Simulation summary

[rev-vdW-DF2] Ru(C2H4)F4 adsorbed on Ru(0001) (remark: some starts fell apart, so it may be short-lived): shortest adsorbate-surface Ru-Ru bond length = 2.63 Å, shortest F–Ru bond length between adsorbate and surface = 2.08 Å, longest Ru-C bond length in the adsorbate = 2.19 Å, intra-adsorbate C–C bond length = 1.40 Å, longest Ru-F bond length in the adsorbate = 2.07 Å